crystal; system; functional; remark; result
single gas-phase pair of neutral Fe and Sr atoms; lowest electronic state found, relative to the separate atoms; scalar-relativistic MP2; "not checked against measurements; less sure, as one determinant describes the pair poorly; far from CCSD(T), as second order isn't enough"; "interaction energy ΔE_int at 1.6 Å 3.983 eV; interaction energy ΔE_int at 1.8 Å 1.482 eV"
single gas-phase pair of neutral Na and Co atoms; lowest electronic state found, relative to the separate atoms; scalar-relativistic LDA; not checked against measurements; "interaction energy ΔE_int at 0.15 Å 10104.3 eV; interaction energy ΔE_int at 0.2 Å 5743.2 eV; interaction energy ΔE_int at 0.25 Å 3616.8 eV; interaction energy ΔE_int at 0.3 Å 2441.2 eV; interaction energy ΔE_int at 0.35 Å 1642.1 eV; interaction energy ΔE_int at 0.4 Å 1126.8 eV"
single gas-phase pair of neutral Hf and Re atoms; lowest electronic state found, relative to the separate atoms; scalar-relativistic LDA; "not checked against measurements; lacks spin-orbit coupling, which matters here"; "interaction energy ΔE_int at 1.1 Å 150.2 eV; interaction energy ΔE_int at 1.2 Å 87.96 eV; interaction energy ΔE_int at 1.3 Å 50.17 eV; interaction energy ΔE_int at 1.4 Å 27.05 eV; interaction energy ΔE_int at 1.5 Å 13.02 eV; interaction energy ΔE_int at 1.6 Å 4.701 eV"
single gas-phase pair of neutral Si and Ta atoms; lowest electronic state found, relative to the separate atoms; scalar-relativistic PBE0; "not checked against measurements; lacks spin-orbit coupling, which matters here"; "interaction energy ΔE_int at 0.9 Å 184.7 eV; interaction energy ΔE_int at 1 Å 117.4 eV; interaction energy ΔE_int at 1.1 Å 74.12 eV; interaction energy ΔE_int at 1.2 Å 46.95 eV; interaction energy ΔE_int at 1.3 Å 29.92 eV; interaction energy ΔE_int at 1.4 Å 19.07 eV"
an isolated pair of neutral Ti and I atoms; lowest electronic state found, relative to the separate atoms; scalar-relativistic PBE0; not checked against measurements; "interaction energy ΔE_int at 2 Å 0.281 eV; interaction energy ΔE_int at 2.2 Å -2.195 eV; interaction energy ΔE_int at 2.4 Å -3.225 eV"
single gas-phase pair of neutral S and Br atoms; lowest electronic state found, relative to the separate atoms; scalar-relativistic LDA; not checked against measurements; "interaction energy ΔE_int at 1.1 Å 66.51 eV; interaction energy ΔE_int at 1.2 Å 41.61 eV; interaction energy ΔE_int at 1.3 Å 24.92 eV; interaction energy ΔE_int at 1.4 Å 13.94 eV; interaction energy ΔE_int at 1.5 Å 6.836 eV; interaction energy ΔE_int at 1.6 Å 2.315 eV"
single gas-phase pair of neutral Pd and Sn atoms; lowest electronic state found, relative to the separate atoms; scalar-relativistic r2SCAN; not checked against measurements; "interaction energy ΔE_int at 1.4 Å 43.42 eV; interaction energy ΔE_int at 1.5 Å 26.68 eV; interaction energy ΔE_int at 1.6 Å 15.74 eV; interaction energy ΔE_int at 1.8 Å 3.918 eV; interaction energy ΔE_int at 2 Å -0.837 eV; interaction energy ΔE_int at 2.2 Å -2.490 eV"
single gas-phase pair of neutral Cd and La atoms; lowest electronic state found, relative to the separate atoms; scalar-relativistic MP2; not checked against measurements; "interaction energy ΔE_int at 1 Å 288.9 eV; interaction energy ΔE_int at 1.1 Å 184.5 eV; interaction energy ΔE_int at 1.2 Å 120.9 eV; interaction energy ΔE_int at 1.3 Å 81.15 eV; interaction energy ΔE_int at 1.4 Å 55.53 eV; interaction energy ΔE_int at 1.5 Å 38.50 eV"
an isolated pair of neutral Ne and Cr atoms; lowest electronic state found, relative to the separate atoms; scalar-relativistic Hartree-Fock; not checked against measurements; "interaction energy ΔE_int at 0.4 Å 1018.4 eV; interaction energy ΔE_int at 0.45 Å 716.6 eV; interaction energy ΔE_int at 0.5 Å 513.1 eV; interaction energy ΔE_int at 0.6 Å 280.7 eV; interaction energy ΔE_int at 0.7 Å 168.3 eV; interaction energy ΔE_int at 0.8 Å 109.6 eV"
single gas-phase pair of neutral N and P atoms; lowest electronic state found, relative to the separate atoms; scalar-relativistic r2SCAN; not checked against measurements; "interaction energy ΔE_int at 0.1 Å 7976.7 eV; interaction energy ΔE_int at 0.125 Å 5606.8 eV; interaction energy ΔE_int at 0.15 Å 4150.8 eV; interaction energy ΔE_int at 0.2 Å 2514.5 eV; interaction energy ΔE_int at 0.25 Å 1630.5 eV; interaction energy ΔE_int at 0.3 Å 1092.6 eV"
single gas-phase pair of neutral Zn and Te atoms; lowest electronic state found, relative to the separate atoms; scalar-relativistic r2SCAN; not checked against measurements; "interaction energy ΔE_int at 0.7 Å 735.4 eV; interaction energy ΔE_int at 0.8 Å 448.8 eV; interaction energy ΔE_int at 0.9 Å 272.5 eV; interaction energy ΔE_int at 1 Å 165.9 eV; interaction energy ΔE_int at 1.1 Å 102.6 eV; interaction energy ΔE_int at 1.2 Å 64.51 eV"
single gas-phase pair of neutral Fe and Y atoms; lowest electronic state found, relative to the separate atoms; scalar-relativistic LDA; not checked against measurements; interaction energy ΔE_int at 2 Å -4.172 eV
single gas-phase pair of neutral H and Cr atoms; lowest electronic state found, relative to the separate atoms; scalar-relativistic PBE0; not checked against measurements; "interaction energy ΔE_int at 0.6 Å 36.98 eV; interaction energy ΔE_int at 0.7 Å 21.72 eV; interaction energy ΔE_int at 0.8 Å 12.87 eV; interaction energy ΔE_int at 0.9 Å 7.355 eV; interaction energy ΔE_int at 1 Å 3.765 eV; interaction energy ΔE_int at 1.1 Å 1.401 eV"
Co + Co system (two neutral atoms in free space); lowest electronic state found, relative to the separate atoms; scalar-relativistic ωB97M-V; not checked against measurements; "interaction energy ΔE_int at 1.2 Å 23.21 eV; interaction energy ΔE_int at 1.3 Å 13.89 eV; interaction energy ΔE_int at 1.4 Å 8.635 eV; interaction energy ΔE_int at 1.5 Å 5.038 eV; interaction energy ΔE_int at 1.6 Å 2.976 eV; interaction energy ΔE_int at 1.8 Å 0.806 eV"
single gas-phase pair of neutral Cd and Ir atoms; lowest electronic state found, relative to the separate atoms; scalar-relativistic ωB97M-V; not checked against measurements; "interaction energy ΔE_int at 0.4 Å 8181.1 eV; interaction energy ΔE_int at 0.45 Å 5669.3 eV; interaction energy ΔE_int at 0.5 Å 4050.0 eV; interaction energy ΔE_int at 0.6 Å 2218.7 eV; interaction energy ΔE_int at 0.7 Å 1272.3 eV; interaction energy ΔE_int at 0.8 Å 744.7 eV"
single gas-phase pair of neutral Na and P atoms; lowest electronic state found, relative to the separate atoms; scalar-relativistic CCSD(T); not checked against measurements; "interaction energy ΔE_int at 1.4 Å 10.27 eV; interaction energy ΔE_int at 1.5 Å 7.573 eV; interaction energy ΔE_int at 1.6 Å 5.589 eV; interaction energy ΔE_int at 1.8 Å 2.483 eV; interaction energy ΔE_int at 2 Å 0.634 eV; interaction energy ΔE_int at 2.2 Å -0.499 eV"